First-principles data

According to rigid-ion Morse (force field), SnZrBa2O6 in P4/mmm, #123 has an elastic stiffness coefficient c44 of 89.48 GPa, a Poisson's ratio (Voigt–Reuss–Hill average) of 0.252, a polycrystalline longitudinal elastic wave velocity vl of 6.692 km/s, a polycrystalline transverse sound velocity of 3.851 km/s and a Debye temperature (elastic) of 523.0 K.
According to SevenNet-0 (machine-learned potential), Al7P5Sb2 in R3m, #160 has an elastic stiffness coefficient c44 of 22.80 GPa, a Poisson's ratio (Voigt–Reuss–Hill average) of 0.329, an empirically estimated Vickers hardness of 4.188 GPa, a polycrystalline longitudinal elastic wave velocity vl of 5.974 km/s, a polycrystalline transverse sound velocity of 3.019 km/s and a Debye temperature (elastic) of 354.9 K.
According to MACE-MPA-0 (machine-learned potential), CoMnCsCl6 in P312, #149 has an elastic stiffness coefficient c44 of 5.17 GPa, a Poisson's ratio (Voigt–Reuss–Hill average) of 0.320, a polycrystalline longitudinal elastic wave velocity vl of 3.055 km/s, a polycrystalline transverse sound velocity of 1.573 km/s and a Debye temperature (elastic) of 166.4 K.
At the PET-OMat-S (machine-learned potential) level, MnCd4Se4Te in I-4, #82 shows an elastic stiffness coefficient c44 of 20.03 GPa, a Poisson's ratio (Voigt–Reuss–Hill average) of 0.352, a polycrystalline longitudinal elastic wave velocity vl of 3.414 km/s, a polycrystalline transverse sound velocity of 1.629 km/s and a Debye temperature (elastic) of 175.4 K.
According to PET-OMat-S (machine-learned potential), Cd5ZnSe5Te in P3 has an elastic stiffness coefficient c44 of 13.77 GPa, a Poisson's ratio (Voigt–Reuss–Hill average) of 0.338, a polycrystalline longitudinal elastic wave velocity vl of 3.490 km/s, a polycrystalline transverse sound velocity of 1.726 km/s and a Debye temperature (elastic) of 186.2 K.
According to PET-MAD-S 1.6+D3(BJ) (machine-learned potential), Mg5Be2S4Se3 in R3m, #160 has an elastic stiffness coefficient c44 of 16.38 GPa, a Poisson's ratio (Voigt–Reuss–Hill average) of 0.338, a polycrystalline longitudinal elastic wave velocity vl of 5.609 km/s, a polycrystalline transverse sound velocity of 2.777 km/s and a Debye temperature (elastic) of 334.7 K.
At the PET-OMat-S (machine-learned potential) level, Al3AgP2Se2 in P-4m2, #115 shows an elastic stiffness coefficient c44 of 33.23 GPa, a Poisson's ratio (Voigt–Reuss–Hill average) of 0.305, a polycrystalline longitudinal elastic wave velocity vl of 5.278 km/s, a polycrystalline transverse sound velocity of 2.796 km/s and a Debye temperature (elastic) of 327.2 K.
According to PET-OMat-S (machine-learned potential), Al2InVBa2S8 in P-42m, #111 (in the Sr2VInAl2S8 lattice) has an elastic stiffness coefficient c44 of 9.02 GPa, a Poisson's ratio (Voigt–Reuss–Hill average) of 0.343, a polycrystalline longitudinal elastic wave velocity vl of 4.258 km/s, a polycrystalline transverse sound velocity of 2.083 km/s and a Debye temperature (elastic) of 237.1 K.
At the SevenNet-0 (machine-learned potential) level, Rb3O4F in I4/mmm, #139 shows an elastic stiffness coefficient c44 of 6.69 GPa, a Poisson's ratio (Voigt–Reuss–Hill average) of 0.277, a polycrystalline longitudinal elastic wave velocity vl of 3.194 km/s, a polycrystalline transverse sound velocity of 1.775 km/s and a Debye temperature (elastic) of 210.8 K.
According to PET-OMat-S (machine-learned potential), Ti5CoZn4 in P4/mmm has an elastic stiffness coefficient c44 of 48.87 GPa, a Poisson's ratio (Voigt–Reuss–Hill average) of 0.367, a polycrystalline longitudinal elastic wave velocity vl of 5.159 km/s, a polycrystalline transverse sound velocity of 2.366 km/s and a Debye temperature (elastic) of 321.3 K.
According to SevenNet-0 (machine-learned potential), CuAg4CoW2 in P4/mmm, #123 has an elastic stiffness coefficient c44 of 46.43 GPa and a Poisson's ratio (Voigt–Reuss–Hill average) of 0.346.
At the PET-OMat-S (machine-learned potential) level, AlGa3La12 in P4/mmm, #123 shows an elastic stiffness coefficient c44 of 24.22 GPa, a Poisson's ratio (Voigt–Reuss–Hill average) of 0.304, a polycrystalline longitudinal elastic wave velocity vl of 3.016 km/s, a polycrystalline transverse sound velocity of 1.600 km/s and a Debye temperature (elastic) of 170.8 K.
According to MACE-MPA-0 (machine-learned potential), Ni6NbGe6 in P6/mmm, #191 has an elastic stiffness coefficient c44 of 60.36 GPa, a Poisson's ratio (Voigt–Reuss–Hill average) of 0.307, a polycrystalline longitudinal elastic wave velocity vl of 5.440 km/s, a polycrystalline transverse sound velocity of 2.870 km/s and a Debye temperature (elastic) of 401.6 K.
At the PET-OMat-S (machine-learned potential) level, VCo4Ge6 in I-42m shows an elastic stiffness coefficient c44 of 57.01 GPa, a Poisson's ratio (Voigt–Reuss–Hill average) of 0.318, a polycrystalline longitudinal elastic wave velocity vl of 5.418 km/s, a polycrystalline transverse sound velocity of 2.798 km/s and a Debye temperature (elastic) of 381.1 K.
At the PET-OMat-S (machine-learned potential) level, Al4Ni2AgIr in R-3m, #166 shows an elastic stiffness coefficient c44 of 52.00 GPa, a Poisson's ratio (Voigt–Reuss–Hill average) of 0.335, a polycrystalline longitudinal elastic wave velocity vl of 5.359 km/s, a polycrystalline transverse sound velocity of 2.670 km/s and a Debye temperature (elastic) of 373.8 K.
According to PET-OMat-S (machine-learned potential), Ta3Co2Ga3 in P-62m has an elastic stiffness coefficient c44 of 99.66 GPa, a Poisson's ratio (Voigt–Reuss–Hill average) of 0.331, a polycrystalline longitudinal elastic wave velocity vl of 4.655 km/s, a polycrystalline transverse sound velocity of 2.340 km/s and a Debye temperature (elastic) of 314.6 K.